Mg2ZnO3 (Immm), -1% biaxial strain in the (010) plane / rigid-ion Morse (force field) / volume: 9.3 Å³ per atom
RuMoP (P-62m) / DFT-PBEsol / formation energy: -0.30 eV per atom
Mg2S4SeZn3 (R3m) / DFT-PBEsol / electron effective mass: 0.18 electron masses
β-O7Si2Y2, under +2.25% shear between [010] and [100] / DFT (r2SCAN) / calculated smallest direct gap: 5.388 eV